| Compound | Space group | Functional | Net magnetic moment [μB per atom] |
|---|---|---|---|
| monoclinic SrGa₄O₇ | C2/c, No. 15 | HSE | 0.00 |
| tetragonal CsNi₂Ge₂ | I4/mmm, No. 139 | r²SCAN | 0.00 |